First-principles data

[DFT-r2SCAN] PtCdSn in P4/nmm: volume = 22 Å³ per atom